Simulation summary

Sr2BiTaO6 (space group No. 148) / LAK / ΔHf: -2.8 eV/atom
LiVF4 (space group I41/a), spins ferromagnetic / r2SCAN meta-GGA (remark: doubtful: it includes the strain energy of another functional's geometry) / ΔHf: -3.2 eV/atom
GeZnSSe (space group Amm2) / rev-vdW-DF2 / ΔHf: -0.3 eV/atom
W2MoO9 (space group Cmmm) / r2SCAN meta-GGA (remark: doubtful: it includes the strain energy of another functional's geometry) / ΔHf: -2.2 eV/atom
Y5AlN6 (space group No. 187) / AM05 (remark: doubtful: it includes the strain energy of another functional's geometry) / ΔHf: -1.4 eV/atom
ZrGeO4 (space group No. 115) / revPBE / ΔHf: -2.1 eV/atom
BaCuSnS4 (space group No. 107) / revPBE / ΔHf: -0.5 eV/atom
CaSrZrSnO6 (space group P4/mmm) / DFT (PBE) / ΔHf: -2.8 eV/atom